Calculated properties

Compound; Space group; Theory; Result
tetragonal Ni5Ga2Sn; I4/mmm, no. 139; r²SCAN; "mean Bader basin volume (Ni) 11.9 Å³; mean Bader basin volume (Ga) 11.5 Å³; mean Bader basin volume (Sn) 15.5 Å³"
trigonal BiZnF6; P-31c, no. 163; r²SCAN; "mean Bader basin volume (Bi) 14.8 Å³; mean Bader basin volume (Zn) 8.3 Å³; mean Bader basin volume (F) 15.3 Å³"